Relaxed structures from a DFT study of Ga on As's site near the interface of Al2O3 on cation-terminated In0.5Ga0.5As(001)

They can include metastable forms and reference structures, such as a clean host or a free molecule. Learned potentials proposed many of the starting structures, and made any amorphous part.

A periodic cell (Al116As95Ga57H4In56O196, charge -2), relaxed in HSE06:
524
Lattice="11.849 11.7451 0 -11.849 11.7451 0 0.4268 0.5867 31.418" pbc="T T T"
In -5.343 5.647 0.032
In -5.26 17.407 0.017
Ga -2.787 3.133 0.056
O -3.975 10.581 0.129
O 7.873 10.577 0.141
In -11.333 11.821 0.115
In 0.485 11.847 0.068
Ga -2.746 14.885 0.094
Ga 2.672 15.06 0.244
Ga 2.703 3.338 0.269
In -0.44 6.617 0.286
In -0.445 18.379 0.286
In -5.699 11.799 0.471
In 6.142 11.785 0.489
Ga 2.904 9.174 0.834
Ga -8.906 9.155 0.86
Ga -2.879 9.267 0.856
Ga 8.969 9.27 0.887
As 4.407 4.791 1.514
As 4.401 16.487 1.526
As -1.586 4.701 1.647
As 7.669 13.564 1.627
As -4.196 13.558 1.665
As -1.588 16.465 1.661
As -4.308 7.456 1.768
As 1.548 7.468 1.822
As 7.502 7.461 1.77
As -10.134 13.428 1.838
As 1.685 13.412 1.822
As 1.552 19.22 1.833
As -1.294 10.769 1.887
As 10.579 10.805 1.86
As -7.406 10.63 2.025
As 4.41 10.608 2.006
In 0.068 3.228 3.127
In -5.919 15.045 3.071
In 0.06 14.975 3.108
In 5.939 14.981 3.073
Ga 3.111 6.088 3.214
Ga -2.815 12.115 3.233
Ga 8.999 12.097 3.241
Ga 3.109 17.828 3.192
Ga -2.943 6.054 3.257
In -5.834 8.962 3.295
In 0.104 9.115 3.32
Ga -2.945 17.848 3.255
In 0.066 20.868 3.313
In 6.056 9.035 3.368
Ga -8.833 12.101 3.419
Ga 3.036 12.103 3.392
As 1.698 4.634 4.646
As -4.199 10.538 4.64
Ga 7.734 10.539 4.577
As 1.705 16.37 4.634
As -1.509 1.862 4.693
As -4.312 4.605 4.696
As -7.499 7.595 4.739
As -1.531 7.575 4.683
As 4.337 7.612 4.716
As 4.477 13.547 4.742
As -7.366 13.564 4.724
As -1.521 13.597 4.716
As -4.317 16.386 4.697
As -1.523 19.311 4.702
As -10.165 10.546 4.8
As 1.704 10.547 4.795
In 6.098 11.887 6.024
In 0.11 6.12 6.123
Ga -2.871 9.072 6.148
Ga 8.927 9.124 6.11
In -5.799 12.005 6.129
In 0.121 17.869 6.093
In 0.023 0.315 6.159
Ga -2.91 3.195 6.202
Ga 3.051 3.229 6.178
In -5.855 6.121 6.157
In 5.992 6.179 6.156
Ga -8.816 9.084 6.237
In 0.063 12.062 6.15
Ga -2.912 14.989 6.191
Ga 3.058 14.959 6.152
Ga 3.054 9.083 6.25
As 1.679 1.746 7.629
As -1.513 4.691 7.624
As 4.411 4.697 7.643
As -4.257 7.616 7.62
As 7.618 7.614 7.634
As 10.344 10.543 7.647
As -7.409 10.569 7.641
As -1.519 10.56 7.618
As 4.427 10.596 7.644
As 7.573 13.446 7.633
As 1.683 13.497 7.636
As -1.502 16.447 7.623
As 4.405 16.421 7.649
As 1.656 7.595 7.655
As -4.243 13.474 7.651
As 1.661 19.336 7.654
In 0.076 3.212 9.093
Ga 3.046 6.146 9.108
Ga -2.868 6.157 9.085
In -5.842 9.08 9.105
In 0.059 9.084 9.091
In 6.005 9.088 9.074
Ga -8.8 12.032 9.095
Ga -2.871 12.009 9.11
Ga 3.041 12.012 9.1
Ga 8.982 12.019 9.087
In 6.024 14.944 9.086
In -5.842 14.967 9.094
In 0.074 14.959 9.088
Ga -2.882 17.902 9.087
Ga 3.048 17.886 9.1
In 0.076 20.844 9.1
As -4.237 4.699 10.561
As 1.659 4.7 10.569
As -1.512 7.607 10.584
As 4.426 7.599 10.572
As -4.238 10.535 10.581
As 7.612 10.537 10.565
As -10.17 10.556 10.566
As 1.643 10.555 10.566
As -7.435 13.504 10.571
As -1.5 13.478 10.585
As 4.407 13.501 10.566
As 10.347 13.482 10.583
As -4.231 16.431 10.569
As 1.659 16.445 10.568
As -1.503 19.349 10.578
As 4.425 19.334 10.579
Ga -2.857 3.242 12.014
Ga 3.031 3.238 12.005
Ga -2.89 9.048 12.045
Ga 3.004 9.05 11.975
Ga 8.958 9.052 12.024
In -5.803 12.057 12.017
In 6.047 12.051 12.001
Ga -2.862 14.976 12.023
Ga 3.032 14.979 12
Ga 3.018 20.799 11.986
In -5.8 6.154 12.068
In 0.091 6.157 12.075
In 6.043 6.157 12.058
In 0.079 12.007 12.075
In 11.937 12.012 12.057
In 0.089 17.904 12.072
As -7.442 10.524 13.374
As 4.397 10.525 13.36
As 1.655 1.818 13.491
As -1.486 4.663 13.549
As 4.419 4.673 13.49
As -1.539 10.503 13.514
As 10.316 10.504 13.496
As -4.225 13.552 13.499
As 1.652 13.565 13.492
As 7.623 13.557 13.484
As -1.485 16.404 13.547
As 4.417 16.416 13.49
As -4.199 7.588 13.592
As 1.664 7.648 13.558
As -4.198 19.334 13.578
As 1.668 19.393 13.555
Ga -8.772 12.027 14.768
Ga 3.074 12.024 14.765
Ga 3.055 6.128 14.943
In -5.858 9.149 14.893
In 5.987 9.148 14.876
Ga -2.865 12.047 14.91
Ga 8.987 12.047 14.891
Ga 3.057 17.874 14.943
In -5.876 14.955 14.994
In 5.977 14.951 14.989
In -0.039 20.756 15.045
In 0.087 3.235 15.085
Ga -2.824 6.074 15.078
In -0.037 9.008 15.055
In 0.086 14.979 15.088
Ga -2.828 17.82 15.069
As -10.254 10.713 16.223
As 1.594 10.715 16.227
As -4.399 10.769 16.325
As 7.449 10.769 16.307
As -7.33 13.237 16.339
As 4.519 13.236 16.334
As 4.505 7.582 16.379
As 4.506 19.325 16.384
As 1.764 4.71 16.496
As -1.477 13.362 16.496
As 10.371 13.36 16.486
As -4.21 16.296 16.53
As 7.638 16.294 16.531
As 1.765 16.456 16.495
As -1.452 7.454 16.684
As -1.452 19.201 16.674
Ga 2.9 9.064 17.412
Ga 2.901 20.81 17.412
Ga -3.086 9.116 17.504
Ga 8.76 9.117 17.492
Ga -8.769 14.666 17.64
Ga 3.081 14.664 17.637
In -5.433 6.455 17.797
In 6.413 6.456 17.795
In 0.415 0.521 18.005
In 0.413 12.262 18.015
Ga -2.98 14.584 18.011
Ga 8.871 14.58 18.006
O 1.541 8.005 18.168
O 1.541 19.751 18.167
In 0.495 6.2 18.302
In 6.098 12.149 18.274
In -5.751 12.151 18.281
In 0.493 17.947 18.297
O -4.46 8.163 18.4
O 7.389 8.164 18.392
O 1.631 2.133 18.596
O 1.632 13.878 18.593
O 7.857 13.247 18.93
O -3.993 13.251 18.936
H -2.212 3.719 19.032
O -7.501 15.085 18.958
O 4.349 15.084 18.955
H -2.217 15.473 19.035
O -9.006 10.026 19.095
O 2.844 10.022 19.096
O -3.077 10.162 19.129
O 8.773 10.162 19.118
O 3.394 6.025 19.526
O 3.396 17.768 19.521
Al 1.386 8.991 19.598
O -7.479 12.454 19.608
O 4.369 12.452 19.603
Al 1.385 20.739 19.596
O -6.096 10.258 19.684
O 5.756 10.259 19.678
O 0.741 4.634 19.767
Al 4.6 4.844 19.801
Al -4.606 9.301 19.762
Al 7.245 9.302 19.756
O 0.744 16.381 19.764
Al 4.602 16.587 19.799
O -5.762 17.583 19.789
O 6.089 17.581 19.79
O -0.305 9.354 19.857
O -0.184 11.781 19.939
O 11.668 11.779 19.928
O -0.307 21.099 19.853
Al 1.18 2.97 20.079
Al -1.63 10.644 20.133
Al 10.218 10.644 20.123
Al -7.778 10.796 20.147
Al 4.073 10.795 20.145
Al 1.181 14.716 20.075
O -0.032 6.967 20.471
O -0.035 18.713 20.467
Al -7.442 14.002 20.583
Al 4.409 13.999 20.58
Al 8.045 13.229 20.749
O -0.349 2.508 20.833
Al -3.806 13.23 20.754
O -0.35 14.256 20.823
O -5.543 13.964 20.909
O 6.308 13.961 20.901
Al 3.127 6.815 21.007
O 2.301 8.325 20.955
Al 3.128 18.561 21
O 2.303 20.071 20.951
O 2.63 2.942 21.095
O -2.246 12.241 21.119
O 9.606 12.239 21.108
O 2.631 14.685 21.093
Al 0.485 5.522 21.25
O -4.621 8.211 21.197
O 7.226 8.213 21.191
Al 0.485 17.269 21.246
Al -0.802 8.348 21.343
Al -0.805 20.094 21.337
Al -5.618 6.713 21.358
Al 6.23 6.717 21.357
O -2.222 9.536 21.408
O -7.065 15.775 21.385
O 4.785 15.772 21.383
O -2.226 21.284 21.402
O -3.246 14.849 21.504
O 8.605 14.845 21.503
Al -0.393 12.596 21.627
Al 11.461 12.587 21.613
O -8.626 10.632 21.798
O 3.228 10.628 21.798
O -4.469 11.941 21.925
O 7.385 11.94 21.922
Al -1.518 15.035 21.944
Al -5.104 15.441 21.917
Al 6.747 15.435 21.913
Al -1.518 3.287 21.955
O 2.149 5.665 21.995
O 4.586 6.931 21.986
O 2.149 17.413 21.992
O 4.585 18.675 21.982
O -0.86 4.915 22.236
O 4.345 12.944 22.172
O -7.507 12.95 22.177
O -0.859 16.661 22.235
Al 3.1 4.09 22.441
O -10.568 12.679 22.384
O 1.284 12.674 22.383
Al 3.099 15.834 22.437
O -4.888 17.191 22.358
O 6.966 17.186 22.355
O -1.914 7.394 22.473
Al -3.316 8.552 22.491
O 0.379 9.048 22.53
Al 2.194 9.257 22.469
O -1.918 19.142 22.464
Al -3.319 20.3 22.487
O 0.378 20.79 22.524
Al 2.193 21.003 22.467
Al -5.827 12.845 22.613
Al 6.024 12.838 22.613
Al -2.831 11.498 22.803
Al 9.026 11.493 22.795
Al -8.944 12.119 22.817
Al 2.908 12.115 22.816
O -0.945 11.436 23.012
O 10.911 11.433 22.995
O -0.804 14.066 23.248
O -0.806 2.337 23.271
O -5.286 14.445 23.362
O 6.567 14.437 23.356
Al -1.536 6.035 23.498
Al -1.543 17.785 23.491
O 1.643 3.75 23.613
O 2.921 8.104 23.626
O 1.637 15.496 23.604
O 2.922 19.852 23.623
O 4.192 4.761 23.7
O -3.263 9.964 23.656
O 8.589 9.964 23.653
O 4.187 16.505 23.696
Al 1.061 2.067 23.788
Al 3.847 6.567 23.811
O -4.206 7.689 23.831
O 7.64 7.695 23.826
Al -0.005 10.226 23.813
Al 1.074 13.808 23.786
Al 3.838 18.31 23.801
Al -0.006 21.968 23.806
O 8.897 12.895 23.95
Al -4.54 5.99 24.043
O -2.967 12.908 23.95
Al -4.554 17.746 24.048
O 1.829 10.333 24.06
O 1.825 22.075 24.059
O -2.867 5.18 24.245
O -2.874 16.934 24.239
O -0.061 6.357 24.443
O -5.636 12.209 24.376
O 6.221 12.202 24.376
O -9.023 13.029 24.36
O 2.832 13.036 24.354
O -0.071 18.11 24.439
Al -4.472 13.519 24.597
Al 7.39 13.509 24.583
Al 1.222 5.111 24.733
O 5.322 6.826 24.732
Al 1.21 16.86 24.718
O 5.313 18.566 24.723
Al -1.504 13.435 24.907
Al 10.339 13.444 24.93
Al -3.637 8.946 25.088
Al 8.207 8.947 25.087
Al 2.436 8.98 25.086
Al 2.431 20.721 25.085
O 0.271 1.46 25.236
O 2.666 5.948 25.25
O -0.789 9.562 25.235
O 0.274 13.202 25.229
Al -6.78 16.393 25.245
Al 5.065 16.409 25.242
O -5.022 16.533 25.241
O 6.823 16.537 25.242
O 2.652 17.698 25.234
O -0.795 21.308 25.227
O -5.462 9.554 25.383
O 6.389 9.556 25.396
O -2.333 7.571 25.543
O -2.344 19.316 25.55
Al -3.286 4.15 25.725
Al -0.411 7.772 25.704
Al -3.282 15.897 25.711
Al -0.421 19.521 25.705
O -1.574 3.378 25.812
O -1.578 15.117 25.777
Al -6.421 8.168 25.882
Al 5.431 8.17 25.904
Al -5.735 11.233 25.857
Al 6.123 11.238 25.87
Al -8.125 13.21 25.886
Al 3.726 13.22 25.884
O 7.884 14.266 26.028
O -7.194 14.772 25.962
O 4.645 14.79 25.964
O -3.975 14.27 26.051
O 1.279 8.313 26.198
O 3.759 8.768 26.201
O 1.274 20.065 26.203
O 3.757 20.502 26.201
O 1.074 4.31 26.312
O -2.066 12.25 26.276
O 9.781 12.26 26.302
O 1.058 16.063 26.298
O -7.24 11.811 26.533
O 4.62 11.831 26.537
O -3.224 9.709 26.677
O 8.628 9.713 26.673
Al -1.528 10.513 26.695
Al 10.318 10.517 26.688
Al 0.776 1.05 26.837
Al 0.768 12.805 26.839
O 4.562 5.359 26.897
O 4.541 17.125 26.888
Al 2.653 5.113 27.025
Al 2.637 16.862 27.007
O 0.289 22.92 27.043
Al -0.382 3.667 27.109
O -0.68 6.573 27.056
Al -2.442 6.667 27.051
O -5.26 7.487 27.077
O 6.613 7.469 27.07
O 0.276 11.187 27.058
O -9.422 13.237 27.123
O 2.423 13.239 27.116
Al -0.402 15.425 27.09
O -0.685 18.326 27.057
Al -2.45 18.414 27.06
O -3.133 5.08 27.248
O -4.869 12.064 27.202
O 6.989 12.066 27.222
O -3.098 16.802 27.25
Al -3.354 13.031 27.367
Al 8.487 13.066 27.4
Al 2.632 8.102 27.584
Al 2.634 19.845 27.587
Al -6.966 15.41 27.733
Al 4.862 15.432 27.733
O -0.264 2.062 27.872
O -0.272 13.826 27.86
O 1.945 6.463 27.978
Al -4.195 8.854 28.02
Al 7.659 8.863 28.022
O 1.943 18.209 27.97
Al 5.638 6.332 28.119
Al 5.605 18.104 28.124
O 3.136 3.815 28.204
O -0.999 9.467 28.207
O 3.115 15.568 28.193
O -0.994 21.207 28.192
O 4.198 7.56 28.374
O -5.77 9.726 28.422
O 6.077 9.691 28.421
Al -6.402 12.113 28.357
Al 5.454 12.142 28.368
O 4.19 19.322 28.401
Al 0.288 6.213 28.457
O -2.961 7.489 28.45
O -6.912 13.84 28.464
O 4.931 13.863 28.467
O -3.027 14.421 28.508
O 8.662 14.464 28.515
O -5.552 16.356 28.453
O 6.241 16.404 28.479
Al 0.286 17.965 28.455
O -2.963 19.234 28.467
Al 0.393 10.427 28.615
Al 0.418 22.139 28.587
O -0.054 4.498 28.694
O 1.991 9.539 28.655
Al -3.811 15.965 28.712
Al 7.977 16.022 28.721
O -0.071 16.252 28.681
O 2.01 21.27 28.671
O -2.591 12.071 28.829
Al -8.742 13.704 28.763
Al 3.103 13.709 28.753
O 9.287 12.127 28.874
O -8.104 11.902 29.134
O 3.745 11.914 29.132
Al -1.251 13.157 29.226
Al 10.708 13.082 29.269
Al -6.624 8.581 29.418
Al 5.214 8.555 29.416
Al -1.838 8.489 29.452
O -3.391 9.523 29.494
O 8.479 9.557 29.472
Al -1.837 20.249 29.455
O -5.643 7.136 29.743
O 6.191 7.099 29.739
O -0.387 7.2 29.68
Al 3.056 10.481 29.736
O -0.074 11.78 29.712
O -0.375 18.961 29.678
O 0.002 23.472 29.713
Al -8.786 10.476 29.759
Al -3.756 11.174 29.789
Al 8.111 11.201 29.804
O -5.31 12.04 29.837
O 6.539 12.034 29.843
O 1.736 2.119 29.91
O 1.734 13.875 29.898
Al 0.668 3.53 30.041
Al 0.657 15.28 30.017
O -3.534 4.81 30.423
O -3.502 16.477 30.416
O -0.94 2.672 30.543
O -7.632 9.385 30.578
O 4.187 9.373 30.557
O -0.945 14.429 30.553
H -7.708 14.991 30.695
H 4.135 14.999 30.681
O 1.521 4.641 31.076
O 1.507 16.391 31.056
O -1.407 8.804 31.176
O -9.657 10.772 31.244
O 2.134 10.769 31.199
O -1.414 20.551 31.181
